Computed values

rev-vdW-DF2//r2SCAN+rVV10 run on ZrN(100) surface carrying 14.3 adsorbed fluorine atoms per nm², with no adsorbates beforehand, removal of one surface atom as ZrF4(g), 0.84 nm² cell (remark: not checked against measurements; a rebuilt layer, which a real surface needn't reach; an upper bound; the slab may be too thin) finished: ΔE_removal at the most favorable site found, with any ligands drawn from the surface = 2.95 eV
r2SCAN+rVV10 run on rearranged form of amorphous Si3N4 with F and NH, after adsorbing 5.2 HF per nm², removal of one surface atom as SiF4(g), 1.16 nm² cell (remark: not checked against measurements; a rebuilt layer, which a real surface needn't reach; an upper bound; one patch of a glass that a learned potential made) finished: ΔE_removal at the most favorable site found, with any ligands drawn from the surface = 3.33 eV
RPBE//r2SCAN+rVV10 run on GaAs(110) surface carrying 17.7 adsorbed hydrogen atoms per nm², with no adsorbates beforehand, removal of one surface atom as GaH2(g), 1.35 nm² cell (remark: not checked against measurements; a rebuilt layer, which a real surface needn't reach; an upper bound) finished: ΔE_removal at the most favorable site found, with any ligands drawn from the surface = 2.85 eV
r2SCAN+rVV10 run on initially bare Al(100), after adsorbing 12.6 Br per nm², removal of one surface atom as AlBr(g), 1.27 nm² cell (remark: not checked against measurements; a rebuilt layer, which a real surface needn't reach; an upper bound) finished: ΔE_removal at the most favorable site found, with any ligands drawn from the surface = 1.85 eV
HSE06//r2SCAN+rVV10 run on reconstructed hydroxylated tetragonal SrTiO3(001), SrO-terminated, with OH bridging two Sr and lattice OH, after adsorbing 3.3 HF per nm², removal of one surface atom as SrF2(g), 1.21 nm² cell (remark: not checked against measurements; an upper bound) finished: ΔE_removal at the most favorable site found, with any ligands drawn from the surface = 3.77 eV
RPBE//r2SCAN+rVV10 run on initially bare WO3(001) (monoclinic phase) + 2.8 HCl/nm² adsorbed, removal of one surface atom as WO2Cl2(g), 1.08 nm² cell (remark: not checked against measurements; an upper bound) finished: ΔE_removal at the most favorable site found, with any ligands drawn from the surface = 0.86 eV
RPBE//r2SCAN+rVV10 run on Cu2O(111) slab with 2.4 HBr per nm² adsorbed on its originally bare surface, removal of one surface atom as H2O(g), 1.24 nm² cell (remark: not checked against measurements; a rebuilt layer, which a real surface needn't reach; an upper bound) finished: ΔE_removal at the most favorable site found, with any ligands drawn from the surface = 0.60 eV
r2SCAN+rVV10 run on 4H-SiC(000-1), with one H on each top C atom, after adsorbing 2.0 O per nm², removal of one surface atom as SiO(g), 0.98 nm² cell (remark: not checked against measurements; a rebuilt layer, which a real surface needn't reach; an upper bound; on the hexagonally stacked one of this polytype's two terraces) finished: ΔE_removal at the most favorable site found, with any ligands drawn from the surface = 4.98 eV
r2SCAN+rVV10 run on initially bare Ru(0001), after adsorbing 4.0 I per nm², removal of one surface atom as RuI3(g), 0.76 nm² cell (remark: not checked against measurements; an upper bound) finished: ΔE_removal at the most favorable site found, with any ligands drawn from the surface = 11.17 eV
r2SCAN+rVV10 run on (1-102) surface of α-Al2O3 with 1.6 HF per nm² adsorbed on the clean surface, removal of one surface atom as H2O(g), 1.22 nm² cell (remark: not checked against measurements; an upper bound) finished: ΔE_removal at the most favorable site found, with any ligands drawn from the surface = 2.55 eV
RPBE//r2SCAN+rVV10 run on pristine CoSi2(111) slab with Si-Co-Si trilayer termination after O adsorption at 12.8 per nm², removal of one surface atom as SiO(g), 1.10 nm² cell (remark: not checked against measurements; a rebuilt layer, which a real surface needn't reach; an upper bound) finished: ΔE_removal at the most favorable site found, with any ligands drawn from the surface = 4.25 eV
RPBE//r2SCAN+rVV10 run on Ge(100)(2×1)-H (one H atop each dimer atom) with 6.3 Br per nm² substituted for H, removal of one surface atom as GeBr4(g), 1.28 nm² cell (remark: not checked against measurements; an upper bound) finished: ΔE_removal at the most favorable site found, with any ligands drawn from the surface = 2.46 eV